Computed values

compound  symmetry  method  cell volume per atom [Å^3/atom]
Ti3Rh4Cu  P4/mmm  DFT (r2SCAN)  14.1
orthorhombic La$_{3}$Zn$_{2}$Ge$_{3}$  Cmcm  DFT (r2SCAN)  23.7
LaMgZn2  Fm-3m  DFT (r2SCAN)  22.0
tetragonal Ba$_{4}$InTe$_{5}$  I4  r²SCAN+rVV10  41.3